Calculated properties

crystal & system & functional & remark & core-level Ru 3d5/2 binding energy (from the Fermi level, calibrated to one measured line) [eV] & core-level Ru 3d5/2 binding-energy shift (relative to the substrate's own line) [eV] \\
\hline
O-precovered Ru(0001) (0.25 ML, hcp sites, 2×2) & surface Ru atom (bonded to O and 9 Ru, and to Hf of the adsorbate; 1.2 Å below the adsorbate-free surface's top heavy atom; one of 2 alike) beside the adsorbed product of the step Hf(NMe2)4 → Hf(NMe2)3* + NMe2*, coverage 0.99 × 10¹⁴ cm⁻² & RPBE ΔSCF on r²SCAN+rVV10 geometries & its lab check passed, but had no case like this; the product may have lower forms & 279.91 & -0.09 \\